Relaxed structures from a DFT study of an O vacancy near the interface of amorphous ZrO2 on amorphous Al2O3

They can include metastable forms and reference structures, such as a clean host or a free molecule. Learned potentials proposed many of the starting structures, and made any amorphous part.

A reaction's end (Al52H2O157Zr40, charge +2), relaxed in r2SCAN:
251
Lattice="11 0 0 0 11 0 0 0 23.5601" pbc="T T T"
O 0.705 4.495 0.104
Zr 0.013 6.524 0.177
Zr 1.115 9.456 0.292
Zr 4.606 2.232 0.43
O 2.32 0.13 0.493
O 9.593 3.077 0.509
O 3.83 5.359 0.501
O 6.939 7.164 0.509
Zr 8.09 1.783 0.792
O 9.878 8.153 0.992
Zr 7.917 8.837 1.015
Zr 4.404 9.988 1.027
O 1.372 7.622 1.443
O 4.303 7.736 1.437
O 8.486 10.9 1.374
O 0.826 1.909 1.599
O 7.444 4.936 1.571
O 6.215 9.755 1.758
Zr 5.401 5.744 1.892
O 4.297 1.025 1.991
O 4.985 3.638 2.033
Zr 10.965 3.752 2.132
O 10.194 5.747 2.083
O 0.585 9.94 2.236
O 6.92 1.618 2.574
Zr 2.012 0.589 2.717
O 3.192 9.814 2.681
O 1.658 4.268 2.946
Zr 10.641 8.145 2.907
O 8.468 8.95 3.073
O 6.688 6.7 3.339
Zr 2.981 7.874 3.258
Zr 7.394 10.761 3.338
Zr 8.342 5.348 3.356
O 3.96 6.102 3.387
Zr 5.158 2.349 3.602
O 9.507 3.58 3.601
O 1.224 7.007 3.938
O 3.254 1.599 4.089
O 8.982 0.708 4.201
O 6.96 3.96 4.204
O 9.453 6.978 4.321
O 0.927 0.782 4.407
Zr 2.668 4.87 4.497
O 6.058 9.632 4.454
O 4.406 3.87 4.75
Zr 7.485 7.955 4.847
O 10.991 9.042 4.794
Zr 8.322 2.511 5.027
O 6.412 1.562 5.213
O 3.439 8.35 5.175
Zr 10.371 10.84 5.459
O 1.678 3.395 5.594
O 7.573 6.025 5.696
O 8.541 9.556 5.683
Zr 0.153 7.163 5.755
Zr 2.316 1.444 5.928
Zr 5.89 4.739 5.983
O 1.764 5.87 6.109
Zr 4.793 9.493 6.12
O 10.02 1.933 6.233
O 4.138 0.462 6.327
O 10.29 5.427 6.471
O 4.311 5.957 6.524
O 6.458 8.315 6.61
O 7.778 3.556 6.711
O 1.299 10.894 6.699
O 4.911 3.338 7.235
Zr 0.819 4.208 7.249
O 1.074 8.078 7.33
Zr 5.778 1.453 7.432
Zr 8.492 5.397 7.549
O 9.946 10.443 7.538
O 7.784 0.773 7.577
Zr 2.979 6.931 7.572
Zr 7.865 9.547 7.613
O 1.694 2.399 7.912
O 8.967 7.557 7.887
O 5.848 10.342 7.919
O 6.46 5.398 8
O 3.712 8.796 7.967
Zr 9.53 1.564 8.178
Zr 0.76 9.872 8.328
O 10.104 3.69 8.381
O 1.613 5.591 8.584
O 4.073 1.087 8.963
Zr 5.142 4.348 9.053
O 6.205 2.52 9.188
O 0 0.746 9.483
Zr 4.407 10.098 9.486
O 8.686 5.569 9.585
O 3.977 6.278 9.576
O 8.489 9.485 9.633
O 2.227 10.475 9.733
Zr 2.323 1.89 9.792
O 3.282 3.746 9.828
Zr 9.488 7.54 9.931
O 8.855 2.156 10.037
O 0.16 8.745 9.96
O 5.798 8.487 10.226
Zr 9.667 3.949 10.422
O 5.925 0.028 10.644
O 0.87 3.706 10.624
Zr 2.082 5.424 10.572
O 5.835 4.125 11.037
O 10.726 6.101 11.036
Zr 5.636 1.958 11.056
O 2.19 7.47 11.087
Zr 7.282 9.64 11.225
Zr 4.437 7.403 11.287
Zr 10.152 0.786 11.392
Zr 1.67 9.353 11.405
O 3.787 9.362 11.417
O 3.721 1.704 11.507
O 8.475 7.809 11.668
O 1.29 1.397 11.756
O 8.239 0.339 11.976
O 10.119 2.663 12.137
O 8.538 4.711 12.207
Al 6.704 4.915 12.279
O 3.327 5.669 12.287
O 6.16 6.601 12.312
O 10.937 10.075 12.32
Al 0.8 3.162 12.353
Al 10.073 5.812 12.646
Al 2.733 1.29 12.938
O 6.489 2.102 12.914
O 0.415 4.762 13.195
Al 7.507 7.419 13.213
O 6.949 9.142 13.213
H 0.643 7.373 13.297
O 2.122 10.435 13.387
Al 8.124 1.334 13.523
O 2.135 2.964 13.528
H 0.131 7.8 13.645
O 4.203 0.685 13.87
O 9.819 0.741 13.891
Al 3.134 6.271 13.909
O 8.931 6.391 13.901
O 6.668 4.571 14.027
O 3.617 8.043 14
Al 0.303 10.675 14.069
Al 5.629 1.542 14.382
Al 8.391 4.543 14.358
Al 3.588 10.003 14.412
O 8.662 2.812 14.47
O 7.022 0.484 14.74
O 4.549 5.811 14.802
Al 1.451 4.052 14.865
Al 6.848 9.726 14.879
O 6.753 7.355 14.977
O 0.873 1.181 15.056
Al 10.223 2.094 15.123
O 2.007 5.769 15.192
Al 4.953 7.565 15.23
Al 5.537 4.539 15.38
O 5.144 9.476 15.389
O 10.836 9.587 15.377
O 10.786 3.821 15.544
O 5.274 2.78 15.605
O 8.225 9.188 15.848
O 3.027 10.722 15.954
O 8.4 5.167 16.066
Al 8.206 7.32 16.107
Al 2.181 1.288 16.232
O 2.36 3.146 16.156
O 9.965 7.062 16.43
O 9.668 1.211 16.541
Al 9.306 10.42 16.575
Al 10.23 5.188 16.673
Al 0.048 8.439 16.705
O 4.271 7.368 16.854
Al 2.28 6.236 16.98
O 5.875 4.87 17.118
Al 4.291 10.275 17.207
O 1.624 7.897 17.331
Al 5.513 2.35 17.384
O 5.29 0.676 17.488
O 0.73 5.495 17.537
O 7.249 2.832 17.604
Al 7.633 4.652 17.611
O 7.347 7.126 17.686
Al 8.538 1.66 17.789
O 10.344 9.684 17.817
O 8.012 10.99 17.81
O 2.465 1.503 17.933
Al 2.516 3.347 17.951
O 3.181 5.138 18.046
Al 5.595 7.584 18.004
O 9.575 4.375 18.162
O 5.516 9.308 18.165
O 2.944 10.048 18.415
O 4.372 3.117 18.578
Al 4.864 4.932 18.646
Al 2.11 8.626 18.881
Al 6.838 10.251 18.858
O 1.142 3.526 19.118
Al 0.149 5.035 19.235
O 7.612 5.117 19.333
O 5.277 6.545 19.35
O 9.167 2.042 19.358
Al 10.66 10.352 19.435
Al 2.633 0.489 19.462
Al 8.016 6.973 19.459
O 0.81 0.617 19.733
O 9.741 6.861 19.657
O 7.633 8.855 19.65
Al 8.81 3.824 19.823
O 0.666 8.969 19.847
O 1.108 6.219 20.214
O 3.03 7.897 20.17
O 6.66 0.42 20.256
Al 0.924 2.293 20.373
O 5.294 4.393 20.43
O 2.683 1.987 20.481
Al 3.912 3.192 20.6
Al 10.996 7.544 20.624
O 9.406 10.744 20.581
Al 8.237 1.246 20.711
O 10.258 4.229 20.752
O 3.703 10.635 20.765
O 7.801 3 21.047
Al 2.678 6.299 21.027
Al 5.745 6.043 21.123
O 7.254 6.98 21.159
Al 3.941 8.893 21.349
Al 5.241 0.285 21.442
O 2.941 4.524 21.36
Al 7.207 8.715 21.351
O 5.014 2.2 21.598
O 5.627 9.372 21.667
Al 6.338 3.427 21.821
O 4.362 6.928 21.895
O 0.394 2.382 22.084
O 0.083 8.069 22.326
Al 9.464 10.595 22.337
O 8.412 0.989 22.485
Al 10.322 3.838 22.549
O 6.395 5.039 22.526
O 8.326 9.267 22.587
O 2.002 6.386 22.743
O 9.382 5.49 22.929
O 3.127 8.876 23.035
O 0.019 10.931 23.04
Al 2.482 4.536 23.135
O 5.092 0.338 23.23
Al 1.249 1.511 23.437
O 2.736 2.762 23.43
O 6.538 2.702 23.498
Al 7.714 5.673 23.496
Al 3.502 7.077 23.519

A reaction's end (Al52H2O157Zr40, charge +2), relaxed in r2SCAN:
251
Lattice="11 0 0 0 11 0 0 0 23.5601" pbc="T T T"
O 0.696 4.489 0.136
Al 3.277 7.118 0.1
Zr 0.014 6.538 0.165
Zr 4.618 2.207 0.404
Zr 1.114 9.441 0.358
O 9.601 3.082 0.52
O 7.04 7.239 0.506
O 2.319 0.12 0.583
O 3.72 5.393 0.57
Zr 8.131 1.76 0.825
O 10.072 8.271 1.036
Zr 8.008 8.898 1.067
Zr 4.469 9.959 1.076
O 1.654 7.545 1.306
O 4.359 7.757 1.445
O 8.591 10.909 1.451
O 7.444 4.977 1.554
O 0.84 1.912 1.653
Zr 5.365 5.759 1.844
O 6.3 9.802 1.788
O 4.337 1.025 1.988
O 5.005 3.628 1.987
Zr 0.004 3.77 2.131
O 10.205 5.842 2.106
O 0.737 9.823 2.372
O 6.97 1.582 2.605
Zr 2.075 0.569 2.75
O 3.329 9.828 2.794
O 1.648 4.318 2.994
Zr 10.638 8.088 3.023
O 8.492 8.92 3.117
Zr 8.322 5.343 3.33
Zr 2.981 7.887 3.282
O 3.959 6.117 3.381
O 6.661 6.688 3.354
Zr 7.449 10.756 3.473
Zr 5.191 2.329 3.551
O 9.508 3.597 3.558
O 1.23 7.114 3.916
O 3.299 1.562 4.099
O 9.094 0.774 4.183
O 6.97 3.925 4.183
O 9.383 6.96 4.377
O 6.002 9.532 4.44
O 0.982 0.75 4.458
Zr 2.691 4.91 4.543
O 4.423 3.836 4.678
Zr 7.439 7.923 4.854
Zr 8.366 2.529 5.005
O 10.858 8.989 4.951
O 6.5 1.444 5.166
O 3.416 8.228 5.353
Zr 10.414 10.858 5.476
O 1.77 3.352 5.579
O 8.407 9.74 5.591
O 7.49 5.998 5.713
Zr 5.857 4.693 5.929
Zr 2.37 1.411 5.954
O 1.554 5.866 6.039
Zr 10.87 7.131 5.993
Zr 4.804 9.483 6.135
O 10.114 5.167 6.238
O 4.189 0.442 6.278
O 10.064 2.053 6.278
O 4.152 5.811 6.362
O 7.638 3.472 6.702
O 6.505 8.334 6.666
O 1.344 10.867 6.754
Zr 0.646 4.093 7.081
O 4.835 3.265 7.185
Zr 2.928 7.005 7.342
O 1.095 8.109 7.347
Zr 5.803 1.474 7.393
Zr 8.446 5.289 7.53
O 9.942 10.474 7.53
O 9.362 7.351 7.619
Zr 7.832 9.717 7.551
O 7.82 0.837 7.652
O 1.518 2.355 7.901
O 5.842 10.397 7.904
O 6.381 5.345 7.958
O 3.754 8.771 7.989
Zr 9.591 1.637 8.248
O 9.96 3.776 8.417
O 1.409 5.569 8.409
Zr 0.733 9.867 8.37
O 3.957 1.039 8.873
Zr 5.064 4.276 8.996
O 6.164 2.496 9.216
O 3.95 6.178 9.407
O 0.028 0.74 9.518
O 8.433 9.328 9.488
Zr 4.358 10.112 9.499
O 8.554 5.644 9.556
O 3.169 3.693 9.681
Zr 2.222 1.817 9.759
O 2.185 10.415 9.817
Zr 9.472 7.476 9.885
O 0.136 8.69 9.983
O 8.946 2.165 10.117
O 5.828 8.493 10.136
Zr 1.995 5.336 10.213
O 0.825 3.703 10.601
Zr 9.553 4.081 10.588
O 5.875 0 10.653
O 2.18 7.317 10.887
O 10.636 6.04 11.047
Zr 5.62 1.943 11.104
O 5.502 4.123 11.07
Zr 4.543 7.333 11.054
Zr 7.333 9.667 11.19
O 3.701 1.648 11.445
O 3.754 9.195 11.384
Zr 10.184 0.915 11.465
Zr 1.608 9.208 11.458
O 8.465 7.861 11.589
O 1.291 1.466 11.768
O 8.226 0.376 11.945
O 8.198 4.45 12.077
H 2.531 6.543 12.074
O 6.14 6.594 12.227
O 10.179 2.794 12.252
Al 6.501 4.848 12.272
O 10.945 10.133 12.282
Al 0.886 3.249 12.359
O 3.212 5.903 12.466
Al 10.664 6.263 12.834
Al 2.742 1.279 12.926
O 6.448 2.131 12.943
Al 7.555 7.373 13.124
H 0.612 7.594 13.109
O 0.654 4.846 13.228
O 6.989 9.129 13.156
O 2.132 10.444 13.359
Al 8.108 1.374 13.52
O 2.218 2.958 13.536
O 9.037 6.28 13.658
O 9.831 0.777 13.841
O 4.21 0.687 13.87
O 6.629 4.64 14.028
Al 3.089 6.441 14.14
Al 0.318 10.688 14.056
Al 8.399 4.566 14.157
O 3.55 8.153 14.21
Al 5.617 1.547 14.439
Al 3.581 10.017 14.443
O 8.652 2.842 14.454
O 7.044 0.496 14.714
Al 6.903 9.734 14.83
Al 1.515 4.049 14.871
O 4.563 5.906 14.855
O 6.832 7.363 14.918
O 0.883 1.195 15.054
Al 10.227 2.124 15.095
O 2.001 5.772 15.327
Al 5.027 7.643 15.292
Al 5.548 4.606 15.399
O 5.221 9.524 15.396
O 10.839 9.637 15.387
O 10.827 3.825 15.502
O 5.265 2.853 15.586
O 8.248 9.205 15.844
O 8.409 5.198 15.982
O 3.021 10.711 15.972
Al 8.22 7.337 16.125
Al 2.191 1.284 16.247
O 2.385 3.149 16.188
O 9.994 7.071 16.363
O 9.645 1.224 16.506
Al 10.211 5.165 16.624
Al 9.339 10.428 16.57
Al 0.073 8.451 16.679
O 4.398 7.479 16.922
O 5.895 4.891 17.137
Al 2.187 6.199 17.085
Al 4.345 10.274 17.201
O 5.247 0.745 17.316
Al 5.503 2.402 17.355
O 1.632 7.89 17.35
O 7.246 2.826 17.577
Al 7.672 4.633 17.561
O 0.661 5.478 17.577
O 7.392 7.167 17.714
Al 8.533 1.657 17.781
O 10.37 9.681 17.816
O 8.056 10.972 17.851
O 2.462 1.5 17.955
Al 2.53 3.337 17.987
O 9.534 4.325 18.104
O 3.191 5.166 18.1
Al 5.667 7.666 18.092
O 5.594 9.399 18.243
O 2.994 10.045 18.421
O 4.388 3.143 18.601
Al 4.903 4.976 18.673
Al 2.149 8.63 18.89
Al 6.972 10.201 18.963
O 1.142 3.524 19.144
Al 0.123 5.034 19.263
O 7.615 5.097 19.301
O 9.141 2.039 19.362
O 5.332 6.581 19.41
Al 10.69 10.348 19.433
Al 2.667 0.474 19.476
Al 8.03 6.908 19.503
O 9.765 6.79 19.669
O 0.842 0.603 19.764
Al 8.796 3.808 19.81
O 7.683 8.779 19.751
O 0.687 8.957 19.841
O 1.14 6.213 20.181
O 3.056 7.89 20.178
O 6.699 0.405 20.298
Al 0.967 2.283 20.395
O 2.723 1.98 20.485
O 5.328 4.408 20.462
Al 3.953 3.19 20.598
Al 0.024 7.527 20.611
O 9.431 10.745 20.576
Al 8.259 1.257 20.745
O 10.24 4.226 20.751
O 3.728 10.61 20.787
Al 2.696 6.289 21.031
O 7.824 3.018 21.091
Al 5.698 6.054 21.208
O 7.282 6.895 21.248
O 2.972 4.506 21.368
Al 3.951 8.854 21.402
Al 5.264 0.247 21.456
Al 7.234 8.638 21.454
O 5.041 2.193 21.614
O 5.654 9.329 21.698
Al 6.355 3.431 21.865
O 4.309 6.932 21.969
O 0.413 2.388 22.099
O 0.062 8.061 22.31
Al 9.519 10.588 22.325
O 8.461 0.974 22.51
Al 10.318 3.831 22.553
O 6.316 5.032 22.632
O 8.388 9.265 22.619
O 1.933 6.337 22.681
O 9.392 5.495 22.937
Al 2.467 4.524 23.131
O 3.095 8.903 23.059
O 0.056 10.94 23.067
O 5.093 0.303 23.237
O 2.735 2.748 23.444
Al 1.249 1.503 23.479
O 6.569 2.658 23.517
Al 7.713 5.719 23.469

A reaction's end (Al52H2O157Zr40, charge +2), relaxed in r2SCAN:
251
Lattice="11 0 0 0 11 0 0 0 23.5601" pbc="T T T"
O 0.701 4.487 0.141
Al 3.268 7.116 0.111
Zr 0.011 6.536 0.16
Zr 4.635 2.207 0.416
Zr 1.114 9.443 0.361
O 9.606 3.071 0.515
O 7.047 7.231 0.484
O 2.318 0.122 0.574
O 3.718 5.397 0.576
Zr 8.136 1.752 0.82
O 10.073 8.276 1.025
Zr 8.005 8.89 1.057
Zr 4.469 9.959 1.074
O 1.642 7.538 1.295
O 4.356 7.76 1.449
O 8.585 10.9 1.422
O 0.846 1.924 1.649
O 7.428 4.983 1.576
O 6.299 9.792 1.786
Zr 5.354 5.773 1.869
O 4.34 1.034 1.994
O 4.997 3.64 1.992
Zr 10.992 3.779 2.143
O 10.196 5.846 2.103
O 0.742 9.821 2.368
O 6.963 1.593 2.596
Zr 2.071 0.582 2.753
O 3.321 9.845 2.77
O 1.626 4.319 3.026
Zr 10.625 8.092 3.019
O 8.492 8.923 3.111
Zr 2.977 7.917 3.305
Zr 8.306 5.355 3.36
O 3.947 6.136 3.396
O 6.653 6.717 3.358
Zr 7.432 10.759 3.462
Zr 5.189 2.355 3.568
O 9.488 3.61 3.565
O 1.218 7.102 3.942
O 9.084 0.778 4.141
O 3.306 1.563 4.114
O 6.935 3.934 4.189
O 0.959 0.798 4.432
O 9.39 6.971 4.382
O 6.002 9.564 4.451
Zr 2.667 4.951 4.563
O 4.391 3.863 4.698
Zr 7.443 7.945 4.863
O 10.867 9.015 4.93
Zr 8.339 2.516 4.988
O 6.482 1.45 5.164
O 3.418 8.329 5.287
Zr 10.396 10.889 5.472
O 1.758 3.413 5.633
O 8.407 9.768 5.588
O 7.511 5.994 5.683
Zr 2.346 1.462 5.947
Zr 5.826 4.733 5.948
Zr 10.942 7.169 5.966
O 1.619 5.925 6.108
Zr 4.783 9.519 6.149
O 10.004 1.988 6.26
O 10.205 5.221 6.295
O 4.142 0.487 6.37
O 4.18 5.901 6.404
O 7.667 3.482 6.7
O 6.499 8.361 6.664
O 1.299 10.924 6.72
O 4.827 3.313 7.212
Zr 0.758 4.192 7.218
O 1.103 8.137 7.381
Zr 5.783 1.511 7.456
Zr 8.463 5.274 7.484
Zr 2.933 6.986 7.505
Zr 7.818 9.752 7.544
O 9.348 7.404 7.581
O 9.93 10.489 7.557
O 7.795 0.855 7.683
O 1.595 2.387 7.948
O 6.392 5.369 7.934
O 5.832 10.417 7.933
O 3.742 8.819 8.005
Zr 9.577 1.658 8.239
O 10.014 3.789 8.408
Zr 0.766 9.928 8.366
O 1.581 5.587 8.509
O 4.056 1.122 9.05
Zr 5.074 4.348 9.022
O 6.19 2.556 9.214
O 0.017 0.804 9.531
O 8.528 5.654 9.5
O 4.007 6.232 9.465
O 8.354 9.285 9.495
Zr 4.369 10.125 9.543
Zr 9.491 7.517 9.704
Zr 2.248 1.899 9.835
O 3.202 3.736 9.803
O 2.194 10.493 9.811
O 0.072 8.799 9.947
O 8.923 2.235 10.104
O 5.782 8.542 10.231
Zr 9.566 4.135 10.544
Zr 2.046 5.448 10.469
O 5.915 0.034 10.697
O 0.803 3.791 10.659
O 2.215 7.489 10.719
O 10.664 6.139 10.813
Zr 5.54 1.979 11.074
O 5.598 4.136 11.061
Zr 4.407 7.391 11.169
Zr 7.307 9.668 11.199
Zr 1.581 9.254 11.447
Zr 10.155 0.96 11.452
O 3.727 9.309 11.46
O 3.65 1.693 11.58
O 8.705 7.769 11.694
O 1.234 1.553 11.852
O 8.235 0.374 11.951
O 8.276 4.632 12.107
O 6.127 6.648 12.242
O 10.1 2.845 12.262
Al 6.533 4.922 12.253
O 3.244 5.797 12.255
O 10.906 10.203 12.253
Al 0.771 3.332 12.389
Al 10.185 6.695 12.484
O 6.398 2.082 12.93
H 0.396 7.773 12.872
Al 2.643 1.338 13.019
O 0.293 5.155 12.991
Al 7.494 7.392 13.168
O 7.006 9.13 13.153
O 2.079 10.421 13.357
Al 8.07 1.369 13.522
O 2.099 3.158 13.556
O 8.928 6.41 13.794
O 9.818 0.794 13.864
H 0.578 5.421 13.875
Al 3.107 6.299 13.909
O 4.064 0.746 14.017
O 6.644 4.652 14
Al 0.289 10.683 14.024
Al 8.412 4.597 14.12
O 3.521 8.055 14.09
Al 5.574 1.519 14.443
Al 3.515 9.961 14.413
O 8.642 2.86 14.452
O 7.007 0.464 14.709
O 4.518 5.841 14.818
Al 6.864 9.696 14.843
O 6.747 7.383 14.948
O 0.952 1.212 15.007
Al 10.22 2.126 15.069
Al 1.655 3.88 15.117
O 1.996 5.671 15.185
Al 4.938 7.591 15.24
O 5.146 9.48 15.329
O 10.897 3.824 15.437
Al 5.572 4.598 15.371
O 10.826 9.646 15.378
O 5.305 2.86 15.564
O 8.246 9.182 15.82
O 8.44 5.177 15.972
O 2.917 10.513 15.993
Al 8.229 7.303 16.07
Al 2.217 1.129 16.283
O 2.554 2.986 16.261
O 10.011 7.062 16.374
O 9.688 1.223 16.5
Al 9.344 10.415 16.537
Al 10.236 5.179 16.605
Al 0.081 8.451 16.673
O 4.327 7.431 16.891
Al 2.273 6.188 17.012
O 5.918 4.892 17.11
O 5.157 0.713 17.155
Al 4.316 10.197 17.171
Al 5.516 2.35 17.309
O 1.638 7.855 17.323
Al 7.687 4.606 17.534
O 0.739 5.422 17.496
O 7.255 2.796 17.551
O 7.399 7.141 17.676
Al 8.554 1.644 17.763
O 10.377 9.691 17.803
O 8.042 10.969 17.803
O 2.439 1.391 17.99
Al 2.6 3.229 18.05
O 3.224 5.095 18.039
Al 5.661 7.613 18.028
O 9.587 4.311 18.081
O 5.624 9.359 18.159
O 3.028 9.985 18.458
O 4.433 3.078 18.59
Al 4.927 4.93 18.652
Al 2.15 8.576 18.881
Al 6.987 10.165 18.926
O 1.165 3.477 19.123
Al 0.166 4.994 19.211
O 9.155 2.025 19.344
O 7.637 5.067 19.266
O 5.327 6.554 19.368
Al 10.696 10.322 19.438
Al 2.674 0.411 19.52
Al 8.04 6.891 19.462
O 9.775 6.761 19.628
O 7.71 8.767 19.72
O 0.855 0.559 19.827
Al 8.824 3.797 19.799
O 0.681 8.915 19.814
O 1.162 6.185 20.138
O 3.058 7.868 20.185
O 6.695 0.387 20.252
Al 0.978 2.259 20.404
O 5.333 4.393 20.445
O 2.744 1.971 20.465
Al 3.972 3.173 20.629
Al 0.025 7.483 20.589
O 9.425 10.732 20.563
Al 8.257 1.241 20.722
O 10.273 4.206 20.733
O 3.735 10.592 20.815
Al 2.703 6.271 21.03
O 7.837 3.005 21.068
Al 5.706 6.042 21.188
O 7.284 6.883 21.191
O 2.981 4.491 21.372
Al 7.253 8.619 21.426
Al 3.965 8.827 21.407
Al 5.286 0.226 21.458
O 5.068 2.177 21.615
O 5.673 9.316 21.674
Al 6.379 3.419 21.862
O 4.323 6.919 21.962
O 0.429 2.382 22.104
O 0.046 8.026 22.283
Al 9.51 10.582 22.32
O 8.445 0.965 22.491
Al 10.328 3.825 22.551
O 6.339 5.026 22.606
O 8.388 9.251 22.604
O 1.936 6.329 22.67
O 9.389 5.474 22.932
Al 2.472 4.52 23.139
O 3.101 8.894 23.058
O 0.048 10.928 23.062
O 5.115 0.298 23.24
O 2.753 2.746 23.44
Al 1.259 1.505 23.485
O 6.581 2.668 23.519
Al 7.716 5.694 23.491
